First-principles data

When an O atom (bonded to 3 Al at 1.80 to 1.84 Å; 3.0 Å from the defect's centre; 1.8 Å into the amorphous Al2O3 from the interface) at an As dangling bond (backed by one Al, one Ga and one In) with O in place of the As (charge 0; 0.7 Å into the In0.5Ga0.5As from the interface) in a stack of Al₂O₃ on the As-terminated In₀.₅Ga₀.₅As(001) surface is calculated with hybrid DFT (HSE06) (remark: one small model of the interface; the alloy is an ordered stand-in), the intrinsic-atomic-orbital (IAO) charge of O (ground state) is -0.89 e.
When an O atom (bonded to 2 Si at 1.62 to 1.63 Å with an angle of 130°; 6.2 Å into the amorphous SiO2 from the interface) in a stack of a-SiO₂ on (001)-oriented β-Ga₂O₃ is calculated with hybrid DFT (HSE06) (remark: one small model of the interface), the intrinsic-atomic-orbital (IAO) charge of O (ground state) is -0.93 e.
We ran hybrid DFT (HSE06) on an O atom (bonded to 3 Al at 1.72 to 2.02 Å; 2.4 Å from the defect's centre; 2.3 Å into the amorphous Al2O3 from the interface) at an O vacancy (charge 0; 3.8 Å into the amorphous Al2O3 from the interface) in a stack of Al₂O₃/Si(001) interface (remark: one small model of the interface; includes a wider rearrangement of the stack) and found that its intrinsic-atomic-orbital (IAO) charge of O (ground state) is -0.91 e.
We ran hybrid DFT (HSE06) on an O atom (bonded to 2 Zr at 1.92 to 1.93 Å with an angle of 151°; 2.9 Å from the defect's centre; 2.9 Å into the amorphous ZrO2 from the interface) at an O vacancy (charge 0; 5.7 Å into the amorphous ZrO2 from the interface) in a stack of amorphous ZrO₂ film on amorphous Al₂O₃ (remark: one small model of the interface; includes a wider rearrangement of the stack) and found that its intrinsic-atomic-orbital (IAO) charge of O (ground state) is -0.71 e.
We ran hybrid DFT (HSE06) on an O atom (bonded to 3 Hf at 2.01 to 2.21 Å; 0.3 Å from the defect's centre; 3.2 Å into the amorphous HfO2 from the SiO2/HfO2 interface nearest the channel's upper face) at an O vacancy (charge +2; 3.5 Å into the amorphous HfO2 from the SiO2/HfO2 interface nearest the channel's upper face) in a stack of HfO2/SiO2 on Si(001) (remark: one small model of the interface; atoms move off their sites; the defect has rebonded away from its first site) and found that its intrinsic-atomic-orbital (IAO) charge of O (ground state) is -0.76 e.
When an O atom (bonded to 1 H at 0.96 Å, 1 Zn at 2.11 Å and 2 In at 2.16 to 2.25 Å; bonded to the added H; 2.1 Å into the amorphous InGaZnO4 from the interface) at a Ga vacancy with added 3 H (charge 0; 3.0 Å into the amorphous InGaZnO4 from the interface) in a stack of amorphous SiO₂ film on amorphous InGaZnO₄ is calculated with hybrid DFT (HSE06) (remark: one small model of the interface; includes a wider rearrangement of the stack; an unsure alignment; atoms move off their sites), the intrinsic-atomic-orbital (IAO) charge of O (ground state) is -0.83 e.
When an O atom (bonded to 2 Si at 1.62 to 1.65 Å with an angle of 146°; 3.3 Å from the defect's centre; 0.7 Å into the amorphous SiO2 from the interface) at a Si dangling bond (backed by two Si and one Ge) with added F (charge 0; 0.3 Å into the Si0.75Ge0.25 from the interface) in a stack of SiO₂ on Si₀.₇₅Ge₀.₂₅(110) biaxially strained to the Si lattice constant is calculated with hybrid DFT (HSE06) (remark: one small model of the interface), the intrinsic-atomic-orbital (IAO) charge of O (ground state) is -0.89 e.
We ran HSE06 on HSE06+D3(BJ) geometries on an O atom (bonded to 3 Hf at 2.03 to 2.19 Å; 4.4 Å from the defect's centre; 6.6 Å into the amorphous HfO2 from the interface) at an O vacancy (charge +2; 5.1 Å into the amorphous HfO2 from the interface) in a stack of a-HfO₂/1L-MoS₂ heterostructure (remark: one small model of the interface; includes a wider rearrangement of the stack) and found that its intrinsic-atomic-orbital (IAO) charge of O (ground state) is -0.78 e.
When an O atom (bonded to 1 H at 0.98 Å, 1 Ga at 1.85 Å and 1 Zn at 2.00 Å; bonded to the added H; 1.6 Å into the amorphous InGa3Zn2O8 from the interface) at a Ga vacancy with added H (charge 0; 1.5 Å into the amorphous InGa3Zn2O8 from the interface) in a stack of amorphous Al₂O₃ film on amorphous InGa₃Zn₂O₈ is calculated with hybrid DFT (HSE06) (remark: one small model of the interface; includes a wider rearrangement of the stack; atoms move off their sites), the intrinsic-atomic-orbital (IAO) charge of O (ground state) is -0.85 e.
When an O atom (bonded to 2 Si at 1.61 to 1.62 Å with an angle of 157°; 3.3 Å from the defect's centre; 2.2 Å into the amorphous SiO2 from the interface at the C face (000-1) of 4H-SiC) at a C dangling bond (backed by three Si) with added Cl (charge 0; 0.1 Å into the 4H-SiC from the interface at the C face (000-1) of 4H-SiC) in a stack of SiO₂ on the {0001} faces of 4H-SiC is calculated with hybrid DFT (HSE06) (remark: one small model of the interface), the intrinsic-atomic-orbital (IAO) charge of O (ground state) is -0.91 e.
We ran hybrid DFT (HSE06) on an added O atom (bonded to 1 Si at 1.62 Å and 2 Hf at 2.04 to 2.29 Å; 1.1 Å into the amorphous HfO2 from the interface) at interstitial O (charge -2; 1.1 Å into the amorphous HfO2 from the interface) in a stack of amorphous HfO₂ film on amorphous SiO₂ (remark: one small model of the interface) and found that its intrinsic-atomic-orbital (IAO) charge of O (ground state) is -0.85 e.
We ran hybrid DFT (HSE06) on an O atom (bonded to 1 Ga at 1.90 Å, 1 Zn at 1.99 Å and 1 Hf at 2.03 Å; 3.1 Å from the defect's centre; 0.2 Å into the amorphous InGa3Zn2O8 from the interface) at a Ga vacancy with added 3 H (charge 0; 2.5 Å into the amorphous InGa3Zn2O8 from the interface) in a stack of amorphous HfO₂ film on amorphous InGa₃Zn₂O₈ (remark: one small model of the interface) and found that its intrinsic-atomic-orbital (IAO) charge of O (ground state) is -0.95 e.